DFT results

When Cu(Ti) in tetragonal TiSrO3 (charge -2, spin 1/2, about C1 symmetry, nucleus: Ti with 6 O at 1.86 to 2.06 Å, 3.84 Å from the atom with the most spin, mean of 2 alike) is calculated with r²SCAN on HSE06 geometries (remark: some of the distortion may be the host's own), the net spin on the atom (in its Voronoi cell) is 0.015 electrons.
We ran r²SCAN on HSE06 geometries on F on O's site next to a vacancy of O in monoclinic HfO2 [P21/c] (charge 0, spin 1/2, on the O site with 4 Hf at a mean 2.20 Å and the O site with 3 Hf at a mean 2.08 Å, about C1 symmetry, nucleus: Hf with 7 O at 2.04 to 2.26 Å, 5.75 Å from the atom with the most spin) and found that its net spin on the atom (in its Voronoi cell) is 0.010 electrons.
We ran r²SCAN on HSE06 geometries on As(Si)–V(C) in 4H-SiC (4H polytype, charge 0, spin 1/2, on the hexagonal site of Si and the quasi-cubic site of C, about Cs symmetry, nucleus: Si with 4 C at 1.88 to 1.89 Å, 3.05 Å from the atom with the most spin) and found that its net spin on the atom (in its Voronoi cell) is 0.017 electrons.
We ran PBEsol on HSE06 geometries on H(i) in monoclinic ZrHfO4 [No. 7] (polar orthorhombic phase, Hf and Zr in alternate (001) planes, charge 0, spin 1/2, about C1 symmetry, nucleus: Zr with 7 O at 2.03 to 2.29 Å, 3.55 Å from the atom with the most spin) (remark: this charge is never the stable one) and found that its net spin on the atom (in its Voronoi cell) is 0.009 electrons.
We ran PBEsol on HSE06 geometries on V(La) in hexagonal La2O3 [No. 164] (charge 0, spin 1/2, about C1 symmetry, nucleus: La with 7 O at 2.27 to 2.86 Å, 3.35 Å from the atom with the most spin) (remark: a lower, rearranged state exists; the state is in doubt) and found that its net spin on the atom (in its Voronoi cell) is 0.006 electrons.
We ran DD-PBE0 on HSE06 geometries on V(Ga)–V(P) in zinc blende GaP [No. 216] (charge -3, spin 1/2, about Cs symmetry, nucleus: P with 4 Ga at 2.36 to 2.37 Å, 6.03 Å from the atom with the most spin, mean of 2 alike) and found that its net spin on the atom (in its Voronoi cell) is 0.017 electrons.
When Sn(Si)–H(i) in c-Si (charge 0, spin 1/2, about C3v symmetry, nucleus: Si with 4 Si at 2.34 to 2.37 Å and 1 H at 2.49 Å, 5.85 Å from the atom with the most spin, mean of 3 alike) is calculated with PBEsol on HSE06 geometries (remark: this charge is never the stable one; sensitive to the k-mesh), the net spin on the atom (in its Voronoi cell) is 0.021 electrons.
When O(N)–V(N) in orthorhombic Si2N2O [No. 36] (charge -1, spin 1/2, about C1 symmetry, nucleus: Si with 1 O at 1.68 Å, 2 N at 1.76 to 1.80 Å and 1 Si at 2.36 Å, 2.36 Å from the atom with the most spin) is calculated with PBEsol on HSE06 geometries, the net spin on the atom (in its Voronoi cell) is 0.201 electrons.